Calculated properties

MgHg2ZnS4 (I-4)
functional: r²SCAN+rVV10
r2SCAN-BTE κ_l ∥ a at room temperature: 0.87 W m-1 K-1
lattice thermal conductivity along the b axis at room temperature (BTE, r2SCAN): 0.87 W m-1 K-1
phonon thermal conductivity along the c axis at room temperature from r2SCAN Boltzmann transport calculations: 0.82 W m-1 K-1
Λ_50 at room temperature (phonon BTE, r2SCAN): 12.6 nm
lattice contribution to the thermal conductivity at room temperature (directional average, single isotope per element, r2SCAN + BTE): 0.86 W m-1 K-1
four-phonon (4ph) share of scattering among the phonons responsible for heat transport at room temperature from the Peierls–Boltzmann equation in r2SCAN: 37.3 %

SrSm2O4 (strontium samarium oxide) (Fd-3m)
functional: r2SCAN meta-GGA
r2SCAN-BTE κ_l ∥ a at room temperature: 11.67 W m-1 K-1
lattice thermal conductivity along the b axis at room temperature (BTE, r2SCAN): 11.67 W m-1 K-1
phonon thermal conductivity along the c axis at room temperature from r2SCAN Boltzmann transport calculations: 11.67 W m-1 K-1
Λ_50 at room temperature (phonon BTE, r2SCAN): 134.7 nm
lattice contribution to the thermal conductivity at room temperature (directional average, single isotope per element, r2SCAN + BTE): 11.88 W m-1 K-1
four-phonon (4ph) share of scattering among the phonons responsible for heat transport at room temperature from the Peierls–Boltzmann equation in r2SCAN: 3.8 %

Mg2Si5N8 (Cc)
functional: r2SCAN meta-GGA
r2SCAN-BTE κ_l ∥ a at room temperature: 9.83 W m-1 K-1
lattice thermal conductivity along the b axis at room temperature (BTE, r2SCAN): 6.82 W m-1 K-1
phonon thermal conductivity along the c axis at room temperature from r2SCAN Boltzmann transport calculations: 11.46 W m-1 K-1
Λ_50 at room temperature (phonon BTE, r2SCAN): 155.0 nm
lattice contribution to the thermal conductivity at room temperature (directional average, single isotope per element, r2SCAN + BTE): 9.15 W m-1 K-1
four-phonon (4ph) share of scattering among the phonons responsible for heat transport at room temperature from the Peierls–Boltzmann equation in r2SCAN: 9.4 %

SrPrAl3O7 (Cmm2)
functional: r2SCAN meta-GGA
r2SCAN-BTE κ_l ∥ a at room temperature: 3.51 W m-1 K-1
lattice thermal conductivity along the b axis at room temperature (BTE, r2SCAN): 2.75 W m-1 K-1
phonon thermal conductivity along the c axis at room temperature from r2SCAN Boltzmann transport calculations: 3.02 W m-1 K-1
Λ_50 at room temperature (phonon BTE, r2SCAN): 31.1 nm
lattice contribution to the thermal conductivity at room temperature (directional average, single isotope per element, r2SCAN + BTE): 3.09 W m-1 K-1
four-phonon (4ph) share of scattering among the phonons responsible for heat transport at room temperature from the Peierls–Boltzmann equation in r2SCAN: 18.6 %

AlS (R3m)
functional: r²SCAN+D4
r2SCAN-BTE κ_l ∥ a at room temperature: 61.98 W m-1 K-1
lattice thermal conductivity along the b axis at room temperature (BTE, r2SCAN): 61.98 W m-1 K-1
phonon thermal conductivity along the c axis at room temperature from r2SCAN Boltzmann transport calculations: 2.33 W m-1 K-1
four-phonon (4ph) share of scattering among the phonons responsible for heat transport at room temperature from the Peierls–Boltzmann equation in r2SCAN: 10.4 %
Λ_50 at room temperature (phonon BTE, r2SCAN): 119.3 nm
lattice contribution to the thermal conductivity at room temperature (directional average, single isotope per element, r2SCAN + BTE): 42.95 W m-1 K-1

Ac3InS6 (Cmc21)
functional: r²SCAN+rVV10
r2SCAN-BTE κ_l ∥ a at room temperature: 3.15 W m-1 K-1
lattice thermal conductivity along the b axis at room temperature (BTE, r2SCAN): 2.85 W m-1 K-1
phonon thermal conductivity along the c axis at room temperature from r2SCAN Boltzmann transport calculations: 4.19 W m-1 K-1
Λ_50 at room temperature (phonon BTE, r2SCAN): 95.7 nm
lattice contribution to the thermal conductivity at room temperature (directional average, single isotope per element, r2SCAN + BTE): 3.40 W m-1 K-1
four-phonon (4ph) share of scattering among the phonons responsible for heat transport at room temperature from the Peierls–Boltzmann equation in r2SCAN: 5.4 %

K2ThS3 (C2/m)
functional: r²SCAN+rVV10
r2SCAN-BTE κ_l ∥ a at room temperature: 2.67 W m-1 K-1
lattice thermal conductivity along the b axis at room temperature (BTE, r2SCAN): 2.14 W m-1 K-1
phonon thermal conductivity along the c axis at room temperature from r2SCAN Boltzmann transport calculations: 1.68 W m-1 K-1
Λ_50 at room temperature (phonon BTE, r2SCAN): 27.4 nm
lattice contribution to the thermal conductivity at room temperature (directional average, single isotope per element, r2SCAN + BTE): 2.12 W m-1 K-1
four-phonon (4ph) share of scattering among the phonons responsible for heat transport at room temperature from the Peierls–Boltzmann equation in r2SCAN: 8.8 %

HfSnO4 (Cmmm)
functional: r2SCAN meta-GGA
r2SCAN-BTE κ_l ∥ a at room temperature: 27.14 W m-1 K-1
lattice thermal conductivity along the b axis at room temperature (BTE, r2SCAN): 25.41 W m-1 K-1
phonon thermal conductivity along the c axis at room temperature from r2SCAN Boltzmann transport calculations: 46.83 W m-1 K-1
Λ_50 at room temperature (phonon BTE, r2SCAN): 75.6 nm
lattice contribution to the thermal conductivity at room temperature (directional average, single isotope per element, r2SCAN + BTE): 33.75 W m-1 K-1
four-phonon (4ph) share of scattering among the phonons responsible for heat transport at room temperature from the Peierls–Boltzmann equation in r2SCAN: 3.6 %